{"compound": "amorphous HfO₂ with 6.7 OH/nm²", "system": "reaction O-H* + HfCp(OMe)3 → O-Hf(OMe)3* + CpH (HfCp(OMe)3 = (cyclopentadienyl)trimethoxohafnium) at a full inhibitor layer of (dimethylamino)trimethylsilane (bound by SiMe3(NMe2) + H* → SiC3H9* + C2H7N; 2.5 per nm²), 1.19 nm² supercell, gas pressure 10 Pa", "method": "transition-state theory on rev-vdW-DF2//r2SCAN+rVV10", "remark": "not checked against measurements; one patch of a glass that a learned potential made; with estimated vibrations", "log10 of net reaction events per site per second at 150 °C, disregarding competing reactions": -25.8, "log10 of net reaction events per site per second at 250 °C, disregarding competing reactions": -22.2, "log10 of net reaction events per site per second at 350 °C, disregarding competing reactions": -19.8}
{"compound": "bare ruthenium(0001)", "system": "reaction Si(OH)(OtBu)3 → C12H27O4Si* + H* (by O-H scission; Si(OH)(OtBu)3 = tris(tert-butoxy)(hydroxy)silane) at a full inhibitor layer of aniline (bound by aniline → C6H6N* + ½ H2; 1.9 per nm²), less one molecule per cell,, 1.57 nm² supercell, gas pressure 10 Pa", "method": "transition-state theory on r2SCAN+rVV10", "remark": "not checked against measurements; an unconfirmed saddle; assumes that the H is carried off; other bonds change too; with estimated vibrations", "log10 of net reaction events per site per second at 150 °C, disregarding competing reactions": 4.2, "log10 of net reaction events per site per second at 250 °C, disregarding competing reactions": 4.2, "log10 of net reaction events per site per second at 350 °C, disregarding competing reactions": 4.1}